Computed values

Calculations on YOs4B4 (P42/nmc) with PBE yield a net moment of 0.00 μB per atom. With PBE, we obtain for CaIn2AsP (P-3m1) a net moment of 0.00 μB per atom. With r2SCAN+U, we obtain for KNaV2O6 (C2) a net moment of 0.00 μB per atom. Calculations on K2GdCuMo2O10 (P-1) with r2SCAN (remark: the magnetic order is undecided) yield a net moment of 0.00 μB per atom. With PBE, we obtain for Ag2MnTeO6 (P-31c) a net moment of 0.00 μB per atom. Calculations on Li2FeF4 (Pbam) with r2SCAN+U (remark: the magnetic order is undecided) yield a net moment of 0.57 μB per atom. With r2SCAN+rVV10, we obtain for PbAlF5 (C2/m) a net moment of 0.00 μB per atom. Calculations on RbV2OTe2 (P4/mmm) with r2SCAN yield a net moment of 0.00 μB per atom.